Calculated properties

HSE03 run on rhombohedral Hf3VN4 in R-3m, Nb_Hf (site 1 of 3), 5.56% Nb (remark: doubtful: the cell isn't fully relaxed) finished: density of states within about 0.4 eV of the Fermi level = 0.314 states/eV per atom
r2SCAN run on triclinic NbCrPt14 in P-1 finished: density of states within about 0.4 eV of the Fermi level = 0.987 states/eV per atom, spin polarisation near the Fermi level = 16.46 %, largest spin moment on one atom = 3.055 μB
LDA run on rhombohedral V5Al2C3 in R-3m, Va_C^{×} (site 1 of 2), 40-atom cell finished: density of states within about 0.4 eV of the Fermi level = 0.577 states/eV per atom
PBEsol run on tetragonal WPd6In in P4/mmm, Vac_Pd^{×} (next to 2 In, 8 Pd and 2 W), 32-atom cell finished: density of states within about 0.4 eV of the Fermi level = 0.645 states/eV per atom
HSE06 run on La3RhAl3Sn2 in P31m, Ge substituting for Sn, 1 in 6 finished: density of states within about 0.4 eV of the Fermi level = 0.310 states/eV per atom
optB88-vdW run on TiNiCo2Al10 in I4/mmm finished: density of states within about 0.4 eV of the Fermi level = 0.415 states/eV per atom
r²SCAN+SOC run on orthorhombic NbRh in Pmma finished: density of states within about 0.4 eV of the Fermi level = 0.854 states/eV per atom
PBEsol run on tetragonal SrCa2Zn2 in P4/mbm, Cd_Zn, 1 in 12 finished: density of states within about 0.4 eV of the Fermi level = 0.806 states/eV per atom
r²SCAN+SOC run on tetragonal HfPt9Zn2 in P4/mmm, Vac_Pt^{×} (site 4 of 4), 24-atom cell finished: density of states within about 0.4 eV of the Fermi level = 0.659 states/eV per atom
r2SCAN run on orthorhombic La2Cu4As2P in C2221 finished: density of states within about 0.4 eV of the Fermi level = 0.430 states/eV per atom, energy of mixing from La2Cu4P3 and La2Cu4As3 in the I-4m2 structure = 14.86 meV/atom
r²SCAN-L run on monoclinic ordered ZrS1.25Se0.25Te0.5 in Pm, N_S (site 5 of 5), 1 in 15 finished: density of states within about 0.4 eV of the Fermi level = 0.149 states/eV per atom
PBEsol run on tetragonal Cr8B3C in P422 finished: density of states within about 0.4 eV of the Fermi level = 0.837 states/eV per atom, energy of mixing from Cr2B and Cr2C in the I4/mcm structure = -3.596 meV/atom
HSE06 run on monoclinic CuAu2Te4 in C2/m, B_i^{×}, 28-atom cell finished: density of states within about 0.4 eV of the Fermi level = 0.390 states/eV per atom
r²SCAN+SOC run on tetragonal TiIn3 in I4/mmm, C_i^{×}, 36-atom cell finished: density of states within about 0.4 eV of the Fermi level = 0.435 states/eV per atom
r2SCAN run on WC-type molybdenum mononitride in P-6m2, La_Mo, 12.5% La finished: density of states within about 0.4 eV of the Fermi level = 0.462 states/eV per atom
mBEEF run on trigonal LiMn3S4F2 in P-3m1 finished: density of states within about 0.4 eV of the Fermi level = 0.253 states/eV per atom, spin polarisation near the Fermi level = 90.02 %, largest spin moment on one atom = 4.368 μB
PBEsol run on orthorhombic IrCo3Si2 in Pmc21 finished: density of states within about 0.4 eV of the Fermi level = 0.874 states/eV per atom, spin polarisation near the Fermi level = -6.87 %, largest spin moment on one atom = 0.583 μB
vdW-DF-cx run on L12 MnPt3 in Pm-3m, Ir_Pt, 16.7% Ir finished: density of states within about 0.4 eV of the Fermi level = 0.870 states/eV per atom, spin polarisation near the Fermi level = 40.71 %, net spin moment of the cell = 7.743 μB, largest spin moment on one atom = 3.619 μB
HSE06 run on LuB2C in Pbam, neutral C-on-B antisite (next to 2 B and 1 C), 32-atom cell finished: density of states within about 0.4 eV of the Fermi level = 0.157 states/eV per atom
HISS run on ZrCu2Sn in P63/mmc, neutral Cu-on-Sn antisite, 32-atom cell finished: density of states within about 0.4 eV of the Fermi level = 0.153 states/eV per atom
r²SCAN+rVV10 run on Au4Ag3In2 in C2/m finished: density of states within about 0.4 eV of the Fermi level = 0.287 states/eV per atom
HSE12 run on cubic Pt7Sn in Fm-3m finished: density of states within about 0.4 eV of the Fermi level = 0.685 states/eV per atom
r2SCAN run on cubic Laves phase NbCr2, Sn_Cr, 1 in 16 finished: density of states within about 0.4 eV of the Fermi level = 0.903 states/eV per atom
AM05 run on TaNb3Mo4 in Pmmm, Pb substituting for Mo (next to 4 Nb and 4 Ta), 1 in 16 finished: density of states within about 0.4 eV of the Fermi level = 0.699 states/eV per atom